Q: What does PET-MAD-S 1.6+D3(BJ) (machine-learned potential) give for the (001) face of ZnNaRbS₂ [C2/c, no. 15] (thickness t = 10.6 Å)?
A: The surface energy σ is 0.45 J m⁻².

Task: estimate the DFT (PBEsol) result for the (100) face of Rh₂LaSi₂ [I4/mmm, no. 139] (thickness t = 6.1 Å).
Answer: surface energy σ 1.84 J m⁻²